r²SCAN run on am-InGaZnO4, Ga atom (bonded to 4 O; 3.66 Å from the defect) at interstitial H (charge -1; as H on metal; nearest metals Ga at 1.9 Å, In at 1.9 Å, Ga at 3.2 Å, Ga at 3.2 Å and Ga at 3.4 Å) (remark: not checked against measurements; a learned potential made the glass; usually not the lowest form at this charge; includes a lasting rearrangement of the glass; without the cell's charged background, about 0.2 eV higher per unit of positive charge; with the core hole its sign may differ) finished: initial-state Ga 1s binding-energy shift (relative to its element's mean in the defect-free film) = 0.41 eV, initial-state Ga 1s binding-energy shift (relative to the same atom without the defect) = -0.07 eV